At the PBEsol level, Sr4Cu2N in #139 (remark: without LO-TO splitting) shows an ω_max(Γ) of 283 cm⁻¹.